Calculations on a neutral N interstitial in Zr3Co2Zn [P4/mmm] (24-atom cell) with HISS yield a N(E) within ~0.4 eV of EF of 0.479 states/eV per atom.